First-principles data

r²SCAN gives Sr4PbTaN3 in P21 a crystallographic density D_x of 5.29 g/cm^3, an energy above the convex hull of competing phases of 86 meV per atom and a cohesive energy E_c of 4.64 eV atom⁻¹. r²SCAN predicts that Zn2AuAlSe4 in I-42m has a crystallographic density D_x of 5.93 g/cm^3 and a cohesive energy E_c of 3.21 eV atom⁻¹. r2SCAN+rVV10 gives NaPtIr2Te6 in P-31m a crystallographic density D_x of 8.58 g/cm^3, an energy above the convex hull of competing phases of 64 meV per atom, a cohesive energy E_c of 4.17 eV atom⁻¹ and an electronic density of states at the Fermi level N(E_F) of 0.26 per eV per atom. r²SCAN predicts that HfAuAl in F-43m has a crystallographic density D_x of 11.01 g/cm^3, an energy above the convex hull of competing phases of 25 meV per atom and a cohesive energy E_c of 5.08 eV atom⁻¹. r2SCAN+rVV10 predicts that RbSnGeSiP3 in C2/m has a crystallographic density D_x of 3.65 g/cm^3, an energy above the convex hull of competing phases of 34 meV per atom and a cohesive energy E_c of 3.69 eV atom⁻¹. r²SCAN predicts that Sm4Re3Al5 in C2221 has a crystallographic density D_x of 8.97 g/cm^3, an energy above the convex hull of competing phases of 26 meV per atom and an electronic density of states at the Fermi level N(E_F) of 0.60 per eV per atom. GGA-PBEsol gives K2Co3Ga13 in Pmma a crystallographic density D_x of 5.99 g/cm^3, an energy above the convex hull of competing phases of 38 meV per atom and an electronic density of states at the Fermi level N(E_F) of 0.31 per eV per atom. r²SCAN predicts that IrCu2Zn in P4/mmm has a crystallographic density D_x of 12.68 g/cm^3, an energy above the convex hull of competing phases of 15 meV per atom, a cohesive energy E_c of 4.19 eV atom⁻¹ and an electronic density of states at the Fermi level N(E_F) of 0.47 per eV per atom. r2SCAN+rVV10 gives MgZn3TeS3 in P3m1 a crystallographic density D_x of 4.14 g/cm^3, an energy above the convex hull of competing phases of 74 meV per atom and a cohesive energy E_c of 3.30 eV atom⁻¹. r²SCAN predicts that Zr2N2Po in P21/m (nonmagnetic calculation) has a crystallographic density D_x of 7.29 g/cm^3 and a cohesive energy E_c of 6.17 eV atom⁻¹. r²SCAN predicts that Hf2TiMo3C6 in P63/mcm has a crystallographic density D_x of 9.77 g/cm^3, an energy above the convex hull of competing phases of 15 meV per atom, a cohesive energy E_c of 7.29 eV atom⁻¹ and an electronic density of states at the Fermi level N(E_F) of 0.04 per eV per atom. r²SCAN gives MgInSbTe in Pmn21 a crystallographic density D_x of 4.65 g/cm^3, an energy above the convex hull of competing phases of 52 meV per atom and a cohesive energy E_c of 2.83 eV atom⁻¹. r²SCAN predicts that AgPO3 in P21/c has a crystallographic density D_x of 4.69 g/cm^3, an energy above the convex hull of competing phases of 16 meV per atom and a cohesive energy E_c of 4.65 eV atom⁻¹. r2SCAN+U gives Sr8Fe7WO24 in Pm-3m a crystallographic density D_x of 5.87 g/cm^3, an energy above the convex hull of competing phases of 2 meV per atom and an electronic density of states at the Fermi level N(E_F) of 0.05 per eV per atom. Experiment gives RhBi4 (α, Ia-3d) a density of 11.24 g/cm³ (pycnometric). r2SCAN+rVV10 predicts that RhBi4 in Fddd has a crystallographic density D_x of 10.04 g/cm^3, an energy above the convex hull of competing phases of 76 meV per atom, a cohesive energy E_c of 3.27 eV atom⁻¹ and an electronic density of states at the Fermi level N(E_F) of 0.61 per eV per atom. r²SCAN gives CsOs16Si14Sb2 in P4/mmm a crystallographic density D_x of 12.70 g/cm^3, an energy above the convex hull of competing phases of 62 meV per atom, a cohesive energy E_c of 6.39 eV atom⁻¹ and an electronic density of states at the Fermi level N(E_F) of 0.30 per eV per atom. r²SCAN gives RbSiTe2 in Fmm2 a crystallographic density D_x of 3.71 g/cm^3, an energy above the convex hull of competing phases of 40 meV per atom and a cohesive energy E_c of 3.10 eV atom⁻¹. r²SCAN gives CoSn in P63/mmc a crystallographic density D_x of 8.53 g/cm^3, an energy above the convex hull of competing phases of 86 meV per atom, a cohesive energy E_c of 3.91 eV atom⁻¹ and an electronic density of states at the Fermi level N(E_F) of 0.51 per eV per atom. GGA-PBEsol predicts that TiNbN2 in R-3m has a crystallographic density D_x of 7.08 g/cm^3 and an electronic density of states at the Fermi level N(E_F) of 0.41 per eV per atom. GGA-PBEsol gives Sc2AsSe in R-3m a crystallographic density D_x of 5.12 g/cm^3, an energy above the convex hull of competing phases of 7 meV per atom and an electronic density of states at the Fermi level N(E_F) of 0.41 per eV per atom. r²SCAN predicts that FeRuGa6 in Cmmm has a crystallographic density D_x of 7.22 g/cm^3, an energy above the convex hull of competing phases of 7 meV per atom and a cohesive energy E_c of 3.74 eV atom⁻¹. r²SCAN gives Li4Sc3Zr7Ir8Cu3Sn6Sb4 in P2 a crystallographic density D_x of 9.54 g/cm^3, an energy above the convex hull of competing phases of 63 meV per atom and a cohesive energy E_c of 5.28 eV atom⁻¹. r²SCAN predicts that NiPtP4 in P21/c has a crystallographic density D_x of 7.15 g/cm^3, an energy above the convex hull of competing phases of 29 meV per atom and a cohesive energy E_c of 4.57 eV atom⁻¹. r²SCAN predicts that Er3O4I in P4/mmm has a crystallographic density D_x of 8.30 g/cm^3 and an energy above the convex hull of competing phases of 140 meV per atom.